Within DFT (r2SCAN), Si3Ge (P-4m2) with Sn on 2.08% of the Si sites (7.5×10²⁰ cm⁻³) (ordered alloy, periodic array of neutral dopants, site beside 2 Si and 2 Ge, at the undoped r2SCAN lattice, site symmetry mm2) (remark: not checked against measurements; another form is close in energy, and other methods may prefer it) is found to have a relative c-axis expansion expected on cell optimization of 0.304 %, a lattice strain perpendicular to the c axis upon cell relaxation of 0.304 %, a dopant lattice expansion coefficient β = (Δa/a)/N of 4.03 Å³ and a theoretical energy gap change attributable purely to doping-induced lattice strain of 0.020 eV.
Within DFT (r2SCAN), heavily B-doped 4H-SiC (P6_3mc) with 2.78% substitution on the Si sublattice (1.3×10²¹ cm⁻³) (periodic array of neutral dopants, site beside 4 C (hexagonal), at the undoped r2SCAN lattice, site symmetry 3m) (remark: not checked against measurements; another form is close in energy, and other methods may prefer it) is found to have a relative c-axis expansion expected on cell optimization of -0.229 %, a lattice strain perpendicular to the c axis upon cell relaxation of -0.305 %, a dopant lattice expansion coefficient β = (Δa/a)/N of -2.08 Å³ and a theoretical energy gap change attributable purely to doping-induced lattice strain of -0.004 eV.